Calculated properties

bare β-Si3N4(0001), Si atom (in C5H16NSi2; bonded to N and 2 C, and to N of the surface) of reacted SiMe3(NHSiMe3) (split into C5H16NSi2 (on N and Si) and CH3 (on Si)), coverage 0.67 per nm² / r2SCAN ΔSCF on r2SCAN+rVV10 geometries (remark: not checked against measurements; the surface is metastable, as it has a lower form; other products may be lower) / core-level Si 2p3/2 binding-energy shift (relative to Si bonded to N and 3 C in gaseous SiMe3(NHSiMe3)): 1.17 eV / initial-state part of the Si 2p3/2 shift (relative to Si bonded to N and 3 C in gaseous SiMe3(NHSiMe3)): 2.34 eV / final-state (screening) part of the Si 2p3/2 shift (relative to Si bonded to N and 3 C in gaseous SiMe3(NHSiMe3)): -1.17 eV
non-crystalline In-Zn oxide of metal composition In:Zn = 1:5, O atom (bonded to 4 Zn; 3.62 Å from the defect) at interstitial H (charge -1; as a hydroxyl; nearest metals Zn at 2.4 Å, Zn at 2.4 Å, Zn at 2.7 Å, Zn at 2.7 Å and Zn at 3.0 Å) / r2SCAN (remark: such values missed their lab check; a learned potential made the glass; it may ionize in a larger cell; metals trap two of the electrons, and in HSE06 such forms are almost never as stable as charge +1; includes a lasting rearrangement of the glass) / quadrupole coupling C_Q of ¹⁷O: -1.56 MHz / field-gradient asymmetry η: 0.84
In vacancy near the Al2O3/cation-terminated In0.5Ga0.5As(001) interface, site bound to 2 As and 3 O in In0.5Ga0.5As, 0.3 Å from interface 2, where its lower cation-terminated (001) face meets Al2O3 / HSE06 (remark: one site in one model; includes a wider rearrangement of the stack; not converged with the cell's size; this method missed its lab check) / effective correlation energy U (charge -1): 1.59 eV / effective correlation energy U (charge -2): -0.65 eV
4H-SiC (space group P63mc), Sc on Si's site next to a vacancy of Si, on the hexagonal site of Si and the quasi-cubic site of Si, net spin 2 μB at charge -1 and 3 μB at charge -2, in a metastable form at charge -1 / HSE06 + one-dimensional multiphonon theory (remark: the same atoms are lower as another defect; may be a broken-symmetry spin state; the spin is unsure; the pair isn't bound at some charges; other routes probably dominate; such values missed their lab check badly, and real capture can be far faster) / direct multiphonon capture cross-section at 300 K (hole capture at charge -2): 5.6e-23 cm² / direct multiphonon capture cross-section at 150 K (hole capture at charge -2): 5.9e-23 cm² / direct multiphonon capture cross-section at 450 K (hole capture at charge -2): 1.1e-22 cm² / direct multiphonon capture coefficient at 300 K (hole capture at charge -2): 5.1e-16 cm³/s / activation energy of the capture cross-section near 300 K (hole capture at charge -2): 0.02 eV
oxidative addition reaction Co(CH2CHCH2)(CO)2 + CH4 → CoH(CH2CHCH2)(CH3)(CO)2 in the gas phase / PBE0-D3(BJ)//ωB97X-D3(BJ) (remark: the same calculation in ωB97M-V missed its lab check on transition metals' reaction enthalpies; a species has a lower, rearranged form; the path may end in a higher isomer of the product) / reaction enthalpy at 298 K: 113.3 kJ/mol
N diffusion along the Σ3(111)[1-10] symmetric tilt GB in fcc Ir / RPBE (remark: the same calculation in r2SCAN missed its lab check) / migration barrier of the interstitial N (along [1-10]): 1.80 eV / migration barrier of the interstitial N (along [11-2]): 1.80 eV
gas-phase ion-pair formation e⁻ + Rh(NMe2)2 → Rh(NMe2)⁻ + NMe2⁺ (rearranged) + e⁻ / CCSD(T)//ωB97X-D3(BJ) (remark: not checked against measurements) / thermochemical threshold energy at 0 K: 7.90 eV
layered hexagonal AlN alloyed with Be and Si (16.7% and 16.7% of the cation sublattice, respectively), flat layers imposed, unstressed, disorder represented by a single Al32Be8Si8N48 quasirandom cell / r2SCAN+rVV10 / mean Bader charge of Al: 2.53 e / mean Bader charge of Be: 1.75 e / mean Bader charge of Si: 3.17 e / mean Bader charge of N: -2.51 e
amorphous oxide with a metal composition of In:Ga:Zn = 3:2:1, O atom (bonded to 2 In and 2 Ga; 2.82 Å from the defect) at an O vacancy holding two H (charge 0; as two H on metals; the missing O was bonded to 2 In, 1 Ga and 1 Zn; nearest metals Zn at 1.7 Å, Ga at 2.0 Å, In at 2.8 Å, In at 2.8 Å and In at 3.2 Å) / LAK on r2SCAN geometries (remark: such values missed their lab check; a learned potential made the glass; includes a lasting rearrangement of the glass) / quadrupole coupling C_Q of ¹⁷O: 4.76 MHz
non-crystalline In-Zn oxide of metal composition In:Zn = 1:1, O atom (neighbours Zn at 1.98 Å (which has 4 O), Zn at 2.10 Å (4 O), In at 2.20 Å (6 O), In at 2.31 Å (5 O)), melt-quench model no. 5, without defects, 1 eV smearing, energy calibration from the experimental ZnO peak position / LAK with a full core hole on r2SCAN geometries (remark: such values missed their lab check; a learned potential made the glass) / onset of the O K-edge absorption (where the cross-section reaches 0.25 Mb): 531.59 eV / centroid of the O K-edge absorption (over 528 to 548 eV): 538.13 eV / peak energy of the O K-edge absorption (1st of 3 peaks): 533.4 eV / peak energy of the O K-edge absorption (2nd of 3 peaks): 538.4 eV / peak energy of the O K-edge absorption (3rd of 3 peaks): 546.9 eV
monoclinic zirconium(IV) oxide (space group P2_1/c), nearest-neighbor F_{O}–N_{O} pair, charge -1, spin 1/2, on the O site with 4 Zr at a mean 2.21 Å and the O site with 3 Zr at a mean 2.09 Å, about C1 symmetry, nucleus: O with 4 Zr at 2.14 to 2.27 Å, 3.87 Å from the atom with the most spin / HSE06 / isotropic ¹⁷O hyperfine coupling a: -0.85 MHz / axial ¹⁷O hyperfine coupling b (A∥ = a + 2b): -3.34 MHz / quadrupole coupling eQVzz/h of ¹⁷O: -0.70 MHz / field-gradient asymmetry η: 0.27 / net spin on the atom (in its Voronoi cell): 0.036 electrons / net p spin on the atom (in its PAW sphere): 0.011 electrons
one adsorbed Ir atom on an Ag(110) substrate / r2SCAN+rVV10 (remark: this method missed its lab check on barriers; the adatom is metastable, as it's lower once it enters or rearranges the surface; functionals disagree on its spin) / hopping diffusion barrier in the second easiest direction: 1.889 eV / barrier for exchange with a surface atom: 0.220 eV